## Al1 Ca1 In1 Se4 (I-4, tetragonal), (100) plane strained biaxially by +2%
DFT-r2SCAN results
calculated band gap: 2.72 eV

## RhCo3Ni2Al6 (I4/mmm)
DFT-r2SCAN results
calculated band gap: 0.00 eV